When Li₆SbH₂I in Fm3̄m, cubic is calculated with r2SCAN+rVV10, the bulk modulus B_0 is 33 GPa.
We ran r2SCAN+rVV10 on MgCO₃·5H₂O in P1̄, triclinic and found that its bulk modulus B_0 is 26 GPa.
When LiPd₇ intermetallic in Fm3̄m, cubic is calculated with r2SCAN meta-GGA, the bulk modulus B_0 is 161 GPa.
When GaFe₇Mn₂Ba₂O₁₆ in Pc, monoclinic is calculated with r2SCAN+U, the bulk modulus B_0 is 130 GPa.